Computed values

1. Si (Fd-3m), interstitial N at the perfect screw dislocation, Burgers vector 1/2⟨110⟩, line along ⟨110⟩, core structure: glide set, reconstructed with a double period, one defect per 15.4 Å of line: r²SCAN (remark: this method missed its lab check) dislocation binding energy for a Fermi level 0.21 eV above the valence band maximum, positive if attractive 1.91 eV, dislocation binding energy for a Fermi level 0.57 eV above the valence band maximum, positive if attractive 2.00 eV